Computed values

r2SCAN meta-GGA run on CuNi2Co3S8 [R3m, #160] finished: compression modulus = 111 GPa